DFT results

## Ba₃NiCu₂ (Cmcm), (0 1 0) facet
PET-MAD, on a structure that it relaxed and DFT didn't results
E_ads(H) (MLIP relaxation and energy): -0.79 eV
E_ads(N) (MLIP relaxation and energy): -0.84 eV
adsorption energy of H relative to that of N from a machine-learned potential (structures relaxed with the same potential): 0.05 eV

## GdCoIn5 (P4/mmm), (001) surface
learned potential, on a structure that it relaxed and DFT didn't results
E_ads(H) (MLIP relaxation and energy): -0.48 eV
CH₃ adsorption energy from relaxation with a machine-learned potential: 0.06 eV
ΔE_H* − ΔE_CH₃* (ML potential, structure optimized with the same potential): -0.54 eV

## ZrPt₂P₂ (P3̄m1), (0001) facet
learned potential, on a structure that it relaxed and DFT didn't results
E_ads(H) (MLIP relaxation and energy): 0.11 eV
OH adsorption energy from relaxation with a machine-learned potential: 0.87 eV
ΔE_H* − ΔE_OH* (ML potential, structure optimized with the same potential): -0.76 eV

## ZrCu2P2 (P-3m1), (0001) surface
learned potential, on a structure that it relaxed and DFT didn't results
E_ads(H) (MLIP relaxation and energy): 0.73 eV
CH₃ adsorption energy from relaxation with a machine-learned potential: 1.28 eV
ΔE_H* − ΔE_CH₃* (ML potential, structure optimized with the same potential): -0.56 eV

## NiPdBi2 (Pmma), (110) surface
learned potential, on a structure that it relaxed and DFT didn't results
E_ads(H) (MLIP relaxation and energy): -0.09 eV
E_ads(O) (MLIP relaxation and energy): 1.24 eV
adsorption energy of H relative to that of O from a machine-learned potential (structures relaxed with the same potential): -1.33 eV

## TiP (P6₃/mmc), (101̄0) facet
learned potential, on a structure that it relaxed and DFT didn't results
E_ads(H) (MLIP relaxation and energy): -0.35 eV
OH adsorption energy from relaxation with a machine-learned potential: -1.31 eV
ΔE_H* − ΔE_OH* (ML potential, structure optimized with the same potential): 0.96 eV

## HfTi₄Te₄ (I4/m), (1 1 0) facet
PET-MAD, on a structure that it relaxed and DFT didn't results
E_ads(H) (MLIP relaxation and energy): -0.52 eV
OH adsorption energy from relaxation with a machine-learned potential: -1.37 eV
ΔE_H* − ΔE_OH* (ML potential, structure optimized with the same potential): 0.84 eV

## ZrCuGe (Pnma), (2 1 0) facet
learned potential, on a structure that it relaxed and DFT didn't results
E_ads(H) (MLIP relaxation and energy): -0.63 eV

## MgHfPd (P4/nmm), (0 0 1) facet
PET-MAD, on a structure that it relaxed and DFT didn't results
E_ads(H) (MLIP relaxation and energy): -0.12 eV
CO adsorption energy from relaxation with a machine-learned potential: -0.95 eV
ΔE_H* − ΔE_CO* (ML potential, structure optimized with the same potential): 0.84 eV

## LaNiSi₂ (Cmcm), (1 1 0) facet
learned potential, on a structure that it relaxed and DFT didn't results
E_ads(H) (MLIP relaxation and energy): -0.31 eV
E_ads(C) (MLIP relaxation and energy): 2.51 eV
CH₃ adsorption energy from relaxation with a machine-learned potential: 0.25 eV

## ErNi₂Ge₂ (I4/mmm), (1 0 3) facet
learned potential, on a structure that it relaxed and DFT didn't results
E_ads(H) (MLIP relaxation and energy): -0.03 eV
E_ads(N) (MLIP relaxation and energy): -0.19 eV
adsorption energy of H relative to that of N from a machine-learned potential (structures relaxed with the same potential): 0.16 eV

## FeCoAlSi (F4̄3m), (1 1 0) facet
PET-MAD, on a structure that it relaxed and DFT didn't results
E_ads(H) (MLIP relaxation and energy): -0.72 eV
E_ads(S) (MLIP relaxation and energy): -2.14 eV
adsorption energy of H relative to that of S from a machine-learned potential (structures relaxed with the same potential): 1.42 eV